r²SCAN gives monoclinic Ta2Nb4Ga3C3 (C2/c) a formation energy of -0.60 eV atom⁻¹.
r2SCAN+rVV10 gives ZnIn2Te2S2 (C2) a formation energy of -0.60 eV atom⁻¹.